Computed values

[r2SCAN+rVV10] SnCr2Rb2Se6 (C2/m, No. 12): Bader volume averaged over Rb sites = 28.4 Å3, Bader volume averaged over Cr sites = 10.8 Å3, Bader volume averaged over Sn sites = 16.7 Å3, Bader volume averaged over Se sites = 32.4 Å3
[r2SCAN meta-GGA] GaRhNiSc (F-43m, No. 216): Bader volume averaged over Sc sites = 9.5 Å3, Bader volume averaged over Ni sites = 14.4 Å3, Bader volume averaged over Rh sites = 19.4 Å3, Bader volume averaged over Ga sites = 13.8 Å3
[r2SCAN meta-GGA] Sn2Pt9Ta (P4/mmm, No. 123): Bader volume averaged over Ta sites = 11.5 Å3, Bader volume averaged over Pt sites = 17.1 Å3, Bader volume averaged over Sn sites = 14.0 Å3
[r2SCAN+rVV10] C24H26Cl2N4O12 (P2/c, No. 13): Bader volume averaged over C sites = 8.8 Å3, Bader volume averaged over H sites = 3.4 Å3, Bader volume averaged over O sites = 17.5 Å3, Bader volume averaged over N sites = 14.2 Å3, Bader volume averaged over Cl sites = 36.6 Å3
[r2SCAN meta-GGA] AlMnIr2 (P4/mmm, No. 123): Bader volume averaged over Ir sites = 20.6 Å3, Bader volume averaged over Mn sites = 9.4 Å3, Bader volume averaged over Al sites = 4.2 Å3
[r2SCAN meta-GGA] Ag5La4Ca (P4/mmm, No. 123): Bader volume averaged over Ca sites = 15.6 Å3, Bader volume averaged over La sites = 24.9 Å3, Bader volume averaged over Ag sites = 31.6 Å3
[r2SCAN+rVV10] C13H6Br2ClN2O3Re (P-1): Bader volume averaged over Re sites = 13.7 Å3, Bader volume averaged over C sites = 9.9 Å3, Bader volume averaged over O sites = 19.9 Å3, Bader volume averaged over N sites = 12.2 Å3, Bader volume averaged over H sites = 6.0 Å3, Bader volume averaged over Br sites = 36.3 Å3
[r2SCAN+rVV10] potassium hexabromostannate(IV) (P4/mnc, No. 128): Bader volume averaged over K sites = 22.9 Å3, Bader volume averaged over Sn sites = 14.4 Å3, Bader volume averaged over Br sites = 37.6 Å3